Simulation summary

Compound  System  Method  Remark  Bader charge of the attacked Si [e]  Bader charge of the leaving C [e]  Bader charge of the molecule's F [e]  Bader charge of the transferred H [e]
hydrogenated amorphous silicon carbon nitride (SiCN:H) with 39 at.% H (model composition Si36N22C28H54)  reaction Si-C + HF → Si-F + H-C of one molecule with one Si-C bond, transition state for one representative 1.89 Å Si–C bond, attacked Si coordinated by 3 N and 1 C, leaving C by 2 H and 2 Si at 107°, 110° and 115° to that bond  r2SCAN+rVV10  the glass is a bond-switching model  3.00  -1.11  -0.80  0.29